r2SCAN meta-GGA run on In₂O₆Ra₃ (No. 139) finished: shortest In–O bond length = 2.08 Å, shortest Ra–O bond length = 2.71 Å